Computed values

With r2SCAN on r2SCAN+rVV10 geometries, we obtain for a Xe atom (no bond to the surface) of reacted XeF2 (split into Xe (with no bond to the surface), F (on Ga) and F (on As)) on bare (110) face of In₀.₅Ga₀.₅As (surface concentration Γ = 0.69 nm⁻²) (remark: the alloy is an ordered stand-in; other products may be lower) a Xe Bader charge (ground state) of 0.03 e, a final-state Bader charge of Xe, including the core-hole charge of 0.92 e and a gain in QTAIM electron population of the adsorbate due to the core hole (exaggerates the charge transfer) of 0.14. With PBE0-D3(BJ)/SMD//B3LYP-D4, we obtain for the aqueous oxidation of the Si-P bond of SiH2(OH)-PH2 (a cluster model of phosphorus-doped silicon) by ClO⁻ (3 further explicit waters, etchant at 1 mol/L, multistep oxidation) (remark: this method missed its lab check) a G_rel of the reactant complex (RC) at 25 °C, with the infinitely separated reactants set to zero of 11.3 kJ/mol, a Gibbs energy of activation Δ‡G for TS1 measured from the isolated reactants (formation of the Si-O bond, 25 °C) of 37.0 kJ/mol, a Gibbs free energy change for forming the intermediate adduct from the separated reactants at 25 °C of 26.9 kJ/mol, a ΔG of TS2 relative to the separated reactants (P–O formation, Si–P and O–Cl cleavage, 25 °C) of 37.8 kJ/mol and a G_rel of the product complex (25 °C, reference: infinitely separated reactants) of -368.6 kJ/mol. With r2SCAN + Landauer transport, we obtain for Zn segregated to the (213̄1) twin boundary in hexagonal close-packed Ru (sitting substitutionally on Ru positions, solute excess counted as 3.21 solute atoms per nm²) (remark: this method missed its lab check on pure metals' clean boundaries; may not be converged) a solute-induced increase in specific grain boundary resistance of 0.117 fΩ m², a specific resistance (resistance × area) of 0.885 fΩ m², a mean electron reflectance of 57.3 % and a ballistic Landauer conductance per unit area of 0.6472 ×10¹⁵ S/m². With DFT-r2SCAN, we obtain for an In atom (bonded to 5 O at 2.05 to 2.42 Å) in amorphous In-Zn-O with In:Zn = 5:1 (quenched structure 7, no defects) (remark: such values missed their lab check, which had only other elements; a learned potential made the glass) a C_Q (e²qQ/h) of ¹¹⁵In of -230 MHz and an EFG tensor asymmetry of 0.57. With r2SCAN on HSE06 geometries, we obtain for La on Zr's site next to interstitial H in ZrSiO4 in I41/amd (charge +1, spin 1/2, about C1 symmetry, nucleus: O with 1 Si at 1.60 Å, 1 Zr at 2.19 Å and 1 La at 2.40 Å, 2.6 Å from the atom with the most spin) (remark: this charge is never the stable one) a ¹⁷O quadrupole coupling constant of -3.39 MHz and a Voronoi spin population of the atom of 0.051 electrons. Calculations on the reaction Hf-O + HBr → Hf-Br + H-O of one molecule with one Hf-O bond in Hf₂Si₂O₅N₂ glass (for scission of one 2.01 Å bond chosen for a low saddle-point energy, between the attacked Hf (bonded to 5 O, 1 N) and the leaving O (bonded to 1 Si, 2 Hf, at 94° and 162° to the bond)) with r2SCAN+rVV10 (remark: this method missed its lab check on reaction energies; a learned potential made the glass; other bonds change too; the search is unsure in glasses with a metal; the molecule falls apart with no barrier) yield a ΔG of reaction at 25 °C, 1 bar per gas of 0.73 eV, a ΔG of reaction at 400 °C, 1 bar per gas of 1.34 eV and a ΔG of reaction at 900 °C, 1 bar per gas of 2.13 eV. Calculations on an O atom (bonded to 2 In and 1 Ga; 2.96 Å from the defect) at interstitial H (charge -1; as H on metal; nearest metals Zn at 1.7 Å, In at 1.9 Å, Zn at 2.9 Å, Zn at 3.4 Å and Ga at 3.5 Å) in amorphous phase of In-Ga-Zn-O with 2:1:3 cation stoichiometry with HSE06 on r2SCAN geometries (remark: such values missed their lab check; a learned potential made the glass; usually not the lowest form at this charge; includes a lasting rearrangement of the glass) yield an oxygen-17 quadrupolar coupling C_Q of 4.78 MHz. With r2SCAN+rVV10 on rescaled rev-vdW-DF2 geometries, we obtain for O out-diffusion at the Si/Ti-terminated C54-TiSi₂(131) surface (axes a < b < c, the most weakly bound atom of an adsorbed layer of 5.4 O atoms/nm² (4 per cell), with the others left on the surface, from its most stable site 2.15 to 4.3 Å deep to that up to 2.15 Å deep) (remark: not checked against measurements) an Ea (overall, without ZPE) of 0.06 eV.